Calculated properties

Calculations on a (11-20)-oriented surface of Sr₂RhGa in R3m, no. 160 (film thickness 8.6 Å) with hybrid DFT (HSE06) (remark: doubtful) yield an electronic density of states near the Fermi level (within about 0.2 eV) of 0.487 states/eV per atom. Calculations on HfPdNi in I4mm, no. 107 with mBEEF yield an electronic density of states near the Fermi level (within about 0.2 eV) of 0.679 states/eV per atom and an average vF of 3.674 10⁵ m/s. Calculations on a (100)-oriented surface of YNiP₂ in I-4m2, no. 119 (film thickness 5.7 Å) with DFT (r2SCAN) yield an electronic density of states near the Fermi level (within about 0.2 eV) of 0.539 states/eV per atom. Calculations on NiCu₃ in R-3m, no. 166 with DFT (PBEsol) yield an electronic density of states near the Fermi level (within about 0.2 eV) of 0.542 states/eV per atom. With hybrid DFT (HSE06), we obtain for a (010) film of InAuZrTe3 (about 8 Å thick (on the ordered crystal's own axes), with Ag for the outermost In) an electronic density of states near the Fermi level (within about 0.2 eV) of 0.111 states/eV per atom. With r2SCAN+rVV10+SOC, we obtain for a (001)-oriented surface of TaMoB in Cmcm, no. 63 (film thickness 4.7 Å) an electronic density of states near the Fermi level (within about 0.2 eV) of 0.445 states/eV per atom. With DFT (r2SCAN), we obtain for LaY₄Al₅ in P4/mmm, no. 123 an electronic density of states near the Fermi level (within about 0.2 eV) of 0.354 states/eV per atom. Calculations on a (001)-oriented surface of BaIn₄Ge₂ in P4₂/mnm, no. 136 (film thickness 8.9 Å) with hybrid DFT (HSE06) (remark: doubtful) yield an electronic density of states near the Fermi level (within about 0.2 eV) of 0.417 states/eV per atom. Calculations on a (110)-oriented film of CuAl₅ (approximately 9 Å thick, {111} in cubic notation, with indium replacing the outermost aluminum) with hybrid DFT (HSE06) (remark: doubtful) yield an electronic density of states near the Fermi level (within about 0.2 eV) of 0.312 states/eV per atom. Calculations on a (110)-oriented surface of Co₃Cu₄ in Imm2, no. 44 (film thickness 10.1 Å) with BLYP yield an electronic density of states near the Fermi level (within about 0.2 eV) of 0.934 states/eV per atom, a degree of spin polarisation around EF of -66.37 % and a largest on-site spin moment of 1.653 μB. Calculations on the (100) surface of Hf2Zr3C5 in C2/m (9.5 Å film) with HISS yield an electronic density of states near the Fermi level (within about 0.2 eV) of 0.284 states/eV per atom. Calculations on HfZr₂Rh₃ in Immm, no. 71 with hybrid DFT (HSE06) yield an electronic density of states near the Fermi level (within about 0.2 eV) of 0.341 states/eV per atom. Calculations on the (11-20) surface of ScSnO2 in R-3m (8.0 Å film) with DFT (PBEsol) yield an electronic density of states near the Fermi level (within about 0.2 eV) of 0.063 states/eV per atom. Calculations on a (10-10)-oriented surface of Ca₃CuIn₃Si₂ in P-62m, no. 189 (film thickness 12.5 Å) with DFT (PBEsol) yield an electronic density of states near the Fermi level (within about 0.2 eV) of 0.332 states/eV per atom. Calculations on LaPtAs in P-6m2, no. 187 with r2SCAN+rVV10 yield an electronic density of states near the Fermi level (within about 0.2 eV) of 0.332 states/eV per atom and an average vF of 3.489 10⁵ m/s. With BEEF-vdW, we obtain for a (110)-oriented surface of Ti₃Cu₂ in I4/mmm, no. 139 (film thickness 4.3 Å) an electronic density of states near the Fermi level (within about 0.2 eV) of 1.026 states/eV per atom.